- Rh6Fe2B(111) [Fm-3m], 4.5 Å slab: DFT-PBEsol work function Φ 5.2 eV
- In2TaTi3(110) [P4/mmm], 7.0 Å slab: DFT-PBEsol work function Φ 4.4 eV
- InAl4PSb4 [I-4], (100) surface, 4.8 Å film: DFT-PBEsol work function Φ 4.8 eV
- Ti3Te, (111) film, about 7 Å thick, with Zr for the outermost Ti: MS1 work function Φ 3.8 eV
- Co5Nb(100) [Cmmm], 7.1 Å slab: SCAN+rVV10 work function Φ 4.4 eV
- Ga3MnCa3Ge2, (10-10)-oriented film, ~12 Å thick, indexed on the ordered crystal's axes, outermost Ca replaced by Mg: DFT-PBEsol work function Φ 4.0 eV
- IrMoTaTi(110) [F-43m], 4.4 Å slab: DFT-r2SCAN work function Φ 4.4 eV
- Ga2Ba3Ge2(010) [Immm], 5.0 Å slab: DFT-r2SCAN work function Φ 2.3 eV
- TaBSe [R-3m], free-standing 2D crystal, number of layers: 1: HSE06+D3(BJ) work function Φ 4.8 eV
- γ-CuTi-type AgTi(101), 10.8 Å slab: r2SCAN+SOC work function Φ 4.1 eV
- PdBaGe(001) [P213], 6.7 Å slab: WC work function Φ 2.6 eV
- Au2Pt3, (0001)-oriented film, approximately 12 Å thick, {111} in cubic notation, with palladium replacing the outermost platinum: DFT-PBEsol (remark: doubtful) work function Φ 5.4 eV